Simulation summary

SrCu2Si2 (I4/mmm, No. 139)
functional: r2SCAN
reflectance dip wavelength: 470 nm
dip reflectivity R_dip: 36 %

Rb2PaAt6 (Fm-3m)
functional: r²SCAN+rVV10
At 6p electron count per atom (filled states): 5.3
occupied At 6p band center relative to the valence band maximum: -2.48 eV